Computed values

Compound, Space group, Case, Functional, Remark, Substitutional energy [eV]
CsCaHF2, #123, "Rb_Cs, 1 in 8", DFT (LDA), doubtful: it includes the strain energy of another functional's geometry, 0.21
TiFe4In, #216, "Ta_Ti, 1 in 4", BEEF-vdW, doubtful: it includes the strain energy of another functional's geometry, 0.44
Sr2Pt3AuSi4, #115, "Ga_Au, 1 in 4", vdW-DF-cx, doubtful: it includes the strain energy of another functional's geometry, 0.08
Zr3TaWC5, R3m, "Hf substituting for Zr (site 3 of 3), 1 in 12", MACE-MPA-0 (machine-learned potential), doubtful: the result may have an error that comes from the set-up or the analysis, -0.31
hexagonal Ti5Si3, -, "C_Si, 1 in 12", DFT-PBEsol, -, 1.94
ScAl2CNO, #166, "As_O, 1 in 8", hybrid DFT (HSE06), -, 8.65
fct CoPt, -, "Mo_Co, 1 in 16", PET-OMat-S (machine-learned potential), -, -0.29
Bi3Se3O, P63/m, "Cl substituting for O, 1 in 4", SevenNet-0 (machine-learned potential), -, 0.98